Calculated properties

NASICON-type Na4Zr2Si3O12 was studied in r²SCAN, where its average partial charge on sodium by Bader partitioning equals 0.90 e, its average partial charge on zirconium by Bader partitioning equals 2.75 e, its average partial charge on silicon by Bader partitioning equals 3.32 e and its average partial charge on oxygen by Bader partitioning equals -1.59 e.
KTlCoI4 (No. 11) was studied in r²SCAN+U+rVV10, where its cell volume per atom equals 39.1 Å³ per atom.
Tin-119 Mössbauer spectra of Mg2Pt2Sn (No. 71) was studied in r²SCAN, where its δIS (Sn, rel. to CaSnO3 or SnO2) equals 1.73 mm/s, its Mössbauer quadrupole splitting of tin equals -2.43 mm/s, its Vzz at the Sn nucleus equals 27.9 ×10²¹ V/m² and its ηQ(Sn) equals 0.55.
Within r²SCAN+rVV10, In4SbTe3 (I4/mmm) is found to have an unscreened intraband plasma energy of 6.20 eV, a smallest eigenvalue of the unscreened plasma frequency tensor of 6.02 eV, a lowest plasmon excitation energy of 14.15 eV, a solar absorptivity of the opaque material of 41 %, a T_vis of a 10 nm film of 20 % and a hyperbolic spectral bandwidth Δ(ħω) of 0.00 eV.
ordered ZnI0.5Cl1.5 (No. 25) was studied in r²SCAN+rVV10, where its calculated energy band gap equals 2.10 eV.
Within r²SCAN, Ga2SbSe4 (No. 126) is found to have an Eg (r2SCAN, no SOC) of 2.06 eV.
Within r²SCAN, La3PtN (No. 62) is found to have a free-carrier plasma frequency of 2.32 eV, a vF,rms of 2.42 ×10⁵ m/s, a resistivity–mean free path product (ρλ) of 23.8 ×10⁻¹⁶ Ω m², a ħω_p,min of 2.06 eV, a plasma frequency along the direction where it is highest of 2.54 eV and a resistivity × MFP along the best axis of 20.4 ×10⁻¹⁶ Ω m².
Within r²SCAN, Ta2Tc (I4/mmm) is found to have a heat of formation of -0.45 eV atom⁻¹.
Cu2GaS3 (Cc) was studied in r²SCAN, where its dNN(Cu–S) equals 2.25 Å and its dNN(Ga–S) equals 2.27 Å.
Within r²SCAN+rVV10, KSn2P2 (No. 166) is found to have a DOS(EF) (with SOC) of 0.29 per eV per atom.
Within HSE06, Tl2TbErSe4 (No. 10) (remark: 4f levels left out) is found to have a calculated min. direct gap of 1.81 eV, a calculated band gap with SOC of 1.54 eV and a calculated minimum vertical band gap in the presence of SOC of 1.76 eV.
Within r²SCAN, HfFeSb (No. 216) is found to have a CIE L* of 71, a CIE a* of 2, a color parameter b* of -2 and a CIELAB chroma C* of 3.
LaZr9O20 (No. 1) was studied in HSE06, where its largest absolute integrated magnetization in any O atomic sphere equals 0.68 μB.
Within r²SCAN, Ca2AuAl7 (No. 115) is found to have an unscreened intraband plasma energy of 4.21 eV, a smallest eigenvalue of the unscreened plasma frequency tensor of 1.71 eV, a lowest plasmon excitation energy of 13.56 eV, a solar absorptivity of the opaque material of 38 %, a T_vis of a 10 nm film of 13 % and a hyperbolic spectral bandwidth Δ(ħω) of 0.18 eV.
Ca2Ni12Si7 (No. 174) was studied in r²SCAN, where its ε″ (interband, 0.5 eV) equals 97, its ε″ (interband, 0.75 eV) equals 68, its ε″ (interband, 1 eV) equals 41, its ε″ (interband, 1.25 eV) equals 25, its ε″ (interband, 1.5 eV) equals 24 and its ε″ (interband, 2 eV) equals 15.
AcO(NO3) (No. 59) was studied in r²SCAN, where its average partial charge on actinium by Bader partitioning equals 2.34 e, its average partial charge on nitrogen by Bader partitioning equals 0.92 e and its average partial charge on oxygen by Bader partitioning equals -0.82 e.